DFT results

* otherwise H-terminated Si(001)-(2×1) with rebonded SB steps, reaction PH3(g) → PH2* + H* (dissociative adsorption; PH2 goes to the Si atom and H to the Ge atom) at two neighbouring rebonded atoms at a step's foot (bare Si and bare Ge), 4.73 nm² simulation cell: r2SCAN+rVV10 length of the new P-Si bond in the product 2.27 Å, length of the new H-Ge bond in the product 1.54 Å
* monoclinic CuAgO2 (C2/m, #12), r²SCAN geometry, b < c < a setting: PBEsol + Boltzmann transport with a constant relaxation time (remark: the same calculation in r2SCAN missed its lab check on Hall coefficients for a constant mean free path; it has a gap, or nearly one, in some functional, so may be no metal; the lattice has imaginary phonons at 295 K in one or more functionals; so anisotropic that a polycrystal's value can lie far from the mean) ordinary weak-field Hall coefficient at 295 K (negative if electron-like) (averaged over directions) -2.88 ×10⁻¹⁰ m³/C
* baddeleyite (zirconium oxide), substitutional Hg impurity at the Zr site, total magnetic moment 0 μB for q = +2 and 1 μB for q = +1: DD-r2SCAN mass-weighted displacement ΔQ between the charge states (+2/+1) 2.95 amu^½ Å, largest displacement of an atom between the charge states (+2/+1) 0.17 Å
* gaseous CoFCl2⁻, quartet, anion of: dichlorofluorocobalt: ωB97X-D3(BJ) zero-point energy 0.096 eV
* SiOCH model surface of methylated a-SiO2 (2.8 Si-CH3/nm², 1.4 OH/nm²), reaction O-[C4H12NSi]* + HfCl4 → O-HfCl3* + [C4H12NSi]Cl at a full inhibitor layer of bis(dimethylamino)dimethylsilane (bound by SiMe2(NMe2)2 + H* → SiC4H12N* + C2H7N; 0.7 per nm²), 1.45 nm² supercell, gas pressure 10 Pa: transition-state theory on r2SCAN+rVV10 (remark: not checked against measurements; one patch of a glass that a learned potential made; the slab may have a lower form; with estimated vibrations) log10 of the net rate per site in s⁻¹, ignoring competing reactions (150 °C) -15.9, log10 of the net rate per site in s⁻¹, ignoring competing reactions (250 °C) -12.8, log10 of the net rate per site in s⁻¹, ignoring competing reactions (350 °C) -10.7
* InGaZnO4 quenched into the amorphous state at 270 K ps⁻¹, O atom (bonded to 2 Ga and 1 Zn at 1.86 to 1.96 Å), quenched sample no. 1, free of defects: LAK on r2SCAN geometries (remark: such values missed their lab check; a learned potential made the glass) quadrupole coupling C_Q of ¹⁷O 5.12 MHz
* cubic CoSi (cobalt monosilicide) (P213, #198), isolated [100] wire in vacuum, 0.65 nm in diameter,, periodic Co7Si7 cell of 14 atoms, current parallel to the wire, at 300 K: RPBE on rescaled r2SCAN geometries (remark: not checked against measurements; partly reconstructed from the ideal cut) ballistic conductance (Fermi level shifted by -0.2 eV) 2.36 G₀, ballistic conductance (Fermi level shifted by -0.1 eV) 3.13 G₀, ballistic conductance (Fermi level shifted by +0.1 eV) 2.54 G₀, ballistic conductance (Fermi level shifted by +0.2 eV) 1.48 G₀
* clean Si(001)-2×1, with its top layer of Sb, reaction Ga (adatom) + Sb (top layer) → Ga (top layer) + Sb (adatom) (incorporation of an adatom), 2.36 nm² cell: HSE06-D3(BJ)//r2SCAN+rVV10 (remark: its k-points omit Γ, so the gap may be too wide) calculated gap of the thin slab with its surface states (with Ga as an adatom) 0.88 eV, highest occupied level of the slab (with Ga as an adatom, relative to vacuum) -4.92 eV, lowest unoccupied level of the slab (with Ga as an adatom, relative to vacuum) -4.04 eV, calculated gap of the thin slab with its surface states (with Ga in the top layer, and the Sb atom that it displaced as an adatom nearby) 1.36 eV, highest occupied level of the slab (with Ga in the top layer, and the Sb atom that it displaced as an adatom nearby, relative to vacuum) -5.55 eV, lowest unoccupied level of the slab (with Ga in the top layer, and the Sb atom that it displaced as an adatom nearby, relative to vacuum) -4.19 eV
* substitutional Si on the Al site at the Σ3 (112)[1-10] symmetric tilt grain boundary of CsCl-type RuAl, replacing Al at the most compressed boundary site, coverage of one solute atom per 0.87 nm²: DFT-r2SCAN (remark: not checked against measurements; the host has moments that may be an artifact) segregation energy from a substitutional site in bulk RuAl (negative if bound) 0.09 eV
* anatase TiO2:Hf (5 Hf_Ti per 8 f.u.), single quasirandom atomic arrangement, relaxed to σ_ij = 0: DFT (LDA) (remark: the same calculation in r2SCAN+rVV10 missed its lab check; these methods wrongly put other TiO2 phases below rutile) energy relative to the rutile phase -30.4 meV per formula unit
* α-GeSe (Pnma), Hf on Ge's site: DD-RSH-CAM (remark: a further charge may be stable) highest stable charge 2 e, lowest stable charge 0.00 e
* aqueous oxidation of the Si-As bond of SiH2(OH)-AsH2 (a cluster model of arsenic-doped silicon) by H2O2, stepwise oxidation mechanism, 3 additional explicit waters, etchant concentration 1 mol/L: DLPNO-CCSD(T)/CBS//B3LYP-D4 plus ωB97M-V/SMD solvation (remark: this method missed its lab check; in ωB97M-V/SMD it lies below a neighboring minimum, so is no barrier from that side) Gibbs energy of the first transition state relative to the separated reactants (Si-O forms and H transfer, 25 °C) 74.2 kJ/mol
* cubic LuAl2 (Fd-3m, #227), random substitution of lutetium by aluminum, Lu-site fraction 18%, overall site fraction 5.9/100: r2SCAN on PBEsol geometries rough share of the projected density of states at the Fermi level (on Lu) 75 %, rough share of the projected density of states at the Fermi level (on Al) 25 %
* self-trapped-hole peroxide state (q = +2) in a-In-Ga-Zn-O with In:Ga:Zn = 2:1:1, on atoms within a few Å of an O site at the top of the valence band, originally bonded to Zn at 1.98 Å, In at 2.15 Å, In at 2.17 Å, In at 2.32 Å, Fermi level at the conduction band minimum, against the perfect film: DFT-r2SCAN (remark: a learned potential made the glass; not checked against measurements, and a related check on crystals missed; one site in one model) formation energy (charge +2) 2.04 eV
* CNC(CH3)NC on Ni(111): rev-vdW-DF2 shortest bond from adsorbate C to surface Ni 1.89 Å, longest C-N bond length within the adsorbate 1.34 Å, C-C bond length within the adsorbate 1.49 Å, longest C-H bond length within the adsorbate 1.10 Å
* w-aluminium nitride, substitutional C impurity at the N site, defect charge of -1: DFT-PBEsol distance from C to Al (the 3 nearest Al) 1.89 Å, stretching force constant between C and Al (the 3 nearest Al) 13.4 eV/Å², distance from C to Al (the 4th nearest Al) 1.91 Å, stretching force constant between C and Al (the 4th nearest Al) 11.4 eV/Å²
* KSn2 (P63/mmc), r2SCAN structure: r2SCAN + SOC product ρλ of resistivity and mean free path (constant mean free path, along a) 16.6 ×10⁻¹⁶ Ω m², product ρλ of resistivity and mean free path (constant mean free path, along c) 19.2 ×10⁻¹⁶ Ω m², product ρλ of resistivity and mean free path (constant mean free path, from the conductivity's mean over directions) 17.4 ×10⁻¹⁶ Ω m²
* zinc-blende GaAs (F-43m), S on As's site: r2SCAN with HSE06 band edges (remark: this method missed its lab check) highest stable charge 1 e, lowest stable charge 0.00 e
* aqueous cleavage of the In-O bond of In(OH)2(H2O)-OZn(OH)(H2O)2 (a cluster model of an oxide of In, Ga, Zn or Sn, such as IGZO or ITO) by HCl, explicit solvation by 3 extra waters, 1 molar etchant in preassociated form, bond from metal to entering group formed first: PBE0-D3(BJ)/SMD//B3LYP-D4 (remark: this method missed its lab check; the change with temperature is unreliable; the metal has fewer neighbors than in many solids, so may react far more easily than its film; the metal may hold too few waters; ωB97M-V's barriers on metals are below measured ones; forms with a further bridge, which can be much lower, were left out) log10 of the Eyring rate per bond in s⁻¹ (80 °C, 1 mol/L of preassociated etchant) 9.2
* CH3C(C)O on Ru(10-15): rev-vdW-DF2 net Bader charge on the adsorbate -0.90 e, work function change on adsorption (one adsorbate per 1.35 nm²) -0.17 eV, highest harmonic wavenumber of the adsorbate 3025 cm-1
* gas-phase reaction RuCpI(CO)2 → RuI(CO)2 + Cp: a collision-limit estimate on r2SCAN-D4//PBE0-D3(BJ) (remark: not checked against measurements) log10 of an upper bound on the high-pressure rate constant in s⁻¹ (200 °C) -16.9, log10 of an upper bound on the high-pressure rate constant in s⁻¹ (300 °C) -10.2, log10 of an upper bound on the high-pressure rate constant in s⁻¹ (400 °C) -5.6
* a-InGaZnO (In:Ga:Zn = 1:3:2), O atom (bonded to 1 In and 2 Ga at 1.85 to 2.28 Å), quenched sample no. 4, free of defects: HSE06 on r2SCAN geometries (remark: such values missed their lab check; a learned potential made the glass) quadrupole coupling C_Q of ¹⁷O 5.39 MHz
* homogeneous gas reaction TaF5 + CH3 → TaF4 + CH3F (abstraction route): transition-state theory with Eckart tunneling on ωB97M-V//ωB97X-D3(BJ) (remark: not checked against measurements; strong spin-orbit coupling is left out) log10 of the reaction probability per collision (100 °C, high-pressure limit) -23.7, log10 of the reaction probability per collision (200 °C, high-pressure limit) -19.4, log10 of the reaction probability per collision (300 °C, high-pressure limit) -16.6, log10 of the reaction probability per collision (400 °C, high-pressure limit) -14.5
* CH3CH2CH3* on Si-terminated HfSi(210) (cell axes b < c < a): optB88-vdW//rev-vdW-DF2 (remark: the same calculation in rev-vdW-DF2 missed its lab check on binding energies) harmonic free energy of adsorption at 10 Pa (200 °C) 0.58 eV, harmonic free energy of adsorption at 10 Pa (300 °C) 0.80 eV, harmonic free energy of adsorption at 10 Pa (400 °C) 1.02 eV